Simulation summary

According to rev-vdW-DF2, Al(CH3CH(CH2)CH3)2(dmap) adsorbed on Al/Cu-terminated θ-CuAl2(101) (dmap: 1-dimethylamino-2-propoxide) has an adsorption-induced change in zero-point energy of 0.03 eV, a Bader charge on the adsorbate (net) of -0.25 e, an adsorption-induced work function shift Δφ for a surface area of 1.88 nm² per adsorbate of -1.16 eV and a highest-frequency harmonic mode of the adsorbate of 3047 cm⁻¹.